We ran r²SCAN on GaNi3 [I4/mmm, tetragonal] and found that its C33 is 233.3 GPa, its C44 is 129.8 GPa, its Poisson's ratio (Hill) is 0.343, its polycrystalline longitudinal elastic wave velocity v_l is 5.714 km/s, its transverse wave speed c_T in a polycrystalline solid is 2.792 km/s and its Debye temperature (elastic) is 419.1 K. We ran HSE on ZnPd5Zr [P4/mmm, tetragonal] (remark: doubtful) and found that its C33 is 166.4 GPa. When Cd2SiTe4 [I-42m, tetragonal] is calculated with GGA-PBEsol, the C33 is 32.02 GPa, the C44 is 19.02 GPa, the Poisson's ratio (Hill) is 0.296, the polycrystalline longitudinal elastic wave velocity v_l is 2.771 km/s, the transverse wave speed c_T in a polycrystalline solid is 1.492 km/s and the Debye temperature (elastic) is 154.1 K. We ran GGA-PBEsol on GaIn2Zr3 [P4/mmm, tetragonal] and found that its C33 is 164.6 GPa, its C44 is 86.85 GPa, its Poisson's ratio (Hill) is 0.285, its polycrystalline longitudinal elastic wave velocity v_l is 4.800 km/s, its transverse wave speed c_T in a polycrystalline solid is 2.633 km/s and its Debye temperature (elastic) is 320.8 K. When IrKSe2 [R-3m, rhombohedral] (with the lattice vectors of KIrS2) is calculated with HSE, the C33 is 118.0 GPa, the C44 is 56.96 GPa, the Poisson's ratio (Hill) is 0.322, the polycrystalline longitudinal elastic wave velocity v_l is 4.655 km/s, the transverse wave speed c_T in a polycrystalline solid is 2.384 km/s and the Debye temperature (elastic) is 293.3 K. When Sn4InNi2Au [P-3m1, trigonal] is calculated with GGA-PBEsol, the C33 is 162.0 GPa, the C44 is 40.17 GPa, the Poisson's ratio (Hill) is 0.316, the polycrystalline longitudinal elastic wave velocity v_l is 3.903 km/s, the transverse wave speed c_T in a polycrystalline solid is 2.026 km/s and the Debye temperature (elastic) is 247.3 K. When Cs2GeBr4 [I4/mmm] is calculated with r²SCAN, the C33 is 32.89 GPa, the C44 is 3.87 GPa, the Poisson's ratio (Hill) is 0.306, the polycrystalline longitudinal elastic wave velocity v_l is 2.646 km/s, the transverse wave speed c_T in a polycrystalline solid is 1.400 km/s and the Debye temperature (elastic) is 136.8 K. When Al2Au3PdCa2 [P3m1, trigonal] is calculated with GGA-PBEsol, the C33 is 73.40 GPa, the C44 is 36.61 GPa, the Poisson's ratio (Hill) is 0.304, the polycrystalline longitudinal elastic wave velocity v_l is 3.616 km/s, the transverse wave speed c_T in a polycrystalline solid is 1.917 km/s and the Debye temperature (elastic) is 235.8 K. When AgCo2Si4 [R-3m, rhombohedral] is calculated with r²SCAN, the C33 is 293.1 GPa, the C44 is 18.55 GPa, the Poisson's ratio (Hill) is 0.341, the polycrystalline longitudinal elastic wave velocity v_l is 5.793 km/s, the transverse wave speed c_T in a polycrystalline solid is 2.843 km/s and the Debye temperature (elastic) is 393.2 K. We ran GGA-PBEsol on Pt4W [I4/m, tetragonal] and found that its C33 is 441.6 GPa, its C44 is 163.1 GPa, its Poisson's ratio (Hill) is 0.321, its polycrystalline longitudinal elastic wave velocity v_l is 4.721 km/s, its transverse wave speed c_T in a polycrystalline solid is 2.425 km/s and its Debye temperature (elastic) is 327.9 K. When Pb2Hf3 [P4/mbm, tetragonal] is calculated with r²SCAN, the C33 is 152.2 GPa, the C44 is 69.70 GPa, the Poisson's ratio (Hill) is 0.300, the polycrystalline longitudinal elastic wave velocity v_l is 3.621 km/s, the transverse wave speed c_T in a polycrystalline solid is 1.934 km/s and the Debye temperature (elastic) is 225.8 K. We ran rev-vdW-DF2 on ZrSHCl [R3m, rhombohedral] and found that its C33 is 47.24 GPa, its C44 is 10.76 GPa and its Poisson's ratio (Hill) is 0.248.